Calculated properties

| formula | symmetry | case | method | remark | result |
|---|---|---|---|---|---|
| MnB2GeO6 | R-3 | spins alternating (0001) planes | DFT (PBEsol) | - | volume per atom 9 A^3/atom |
| AgH2OCl | Pmma | - | r²SCAN+D4 | - | absorption edge at α = 10 μm⁻¹ 4.423 eV; 589 nm reflectivity 9.403 %; refractive index n (λ = 589 nm) 1.885; optical constant k at λ = 589 nm 0.002; refractive index n (λ = 193 nm) 1.978; optical constant k at λ = 193 nm 0.570 |
| Fe4ZnGa3 | R-3m, #166 | - | r2SCAN meta-GGA | doubtful | volume per atom 13 A^3/atom |
| RuAu7 | Fm-3m | on the lattice of RuIr7 | DFT-LDA | - | magnetic moment 0.0 μB/atom |
| Ca2Al2O5 | Immm, #71 | on the lattice of Sr2Al2O5 | DFT-LDA | - | theoretical lowest direct bandgap 2.177 eV |
| ZnIr2Ge | Fm-3m, #225 | - | DFT (PBEsol) | - | density of electronic states g(E) within roughly 0.2 eV on either side of the Fermi level 0.415 states/eV per atom; ⟨vF⟩ 3.536 10⁵ m/s |
| InSbTe3 | Cmm2, #35 | - | r²SCAN+D3(BJ) | - | density ρ 6.331 g/cm³; mean nearest-neighbor separation 2.954 Å; lattice parameter a 4.239 Å; b-axis length 21.11 Å; unit cell dimension c 7.259 Å |
| C2F6Hg2O6S2 | P-1 | at 6 GPa | DFT-LDA | doubtful | average electron effective mass 3.48 m_e |
| α-AgSbS2 | C2/c, #15 | +2.4% biaxial strain in the (100) plane, other dimensions held | r2SCAN meta-GGA | - | mean nearest-neighbor separation 2.459 Å; minimum first-shell distance around S 2.400 Å; longest S bond length in the first coordination shell 2.652 Å |
| TaS2 | - | sheet, +2.4% uniaxial strain in its plane, at right angles to a shortest lattice vector | r2SCAN meta-GGA | - | mean nearest-neighbor separation 2.473 Å; separation of the outermost nuclei along the surface normal 3.084 Å; minimum first-shell distance around Ta 2.473 Å; longest Ta bond length in the first coordination shell 2.497 Å; in-plane lateral strain -0.735 % |
| InGaAs2 | Cmmm, #65 | - | PBEsol+SOC | - | density of electronic states g(E) within roughly 0.2 eV on either side of the Fermi level 0.476 states/eV per atom |
| Bi3SbV4O16 | P2, #3 | -0.8% biaxial strain in the (100) plane | r2SCAN meta-GGA | doubtful | directionally averaged hole effective mass (harmonic mean) 1.345 m_e |
| Hg3SbI3 | Pm, #6 | - | r2SCAN meta-GGA | - | ΔEf -0.4 eV/atom |
| AgIn2AsSe2 | I-4m2, #119 | - | r2SCAN meta-GGA | - | lattice parameter a 4.274 Å; unit cell dimension c 18.56 Å; density ρ 5.588 g/cm³; mean nearest-neighbor separation 2.634 Å |
| Ag3BiGa2Se6 | I-4, #82 | - | HSE06 hybrid DFT | - | ΔEf -0.4 eV/atom |
| YPdAl5 | P4/mmm, #123 | - | PET-OMat-S (machine-learned potential) | - | volume per atom 18 A^3/atom |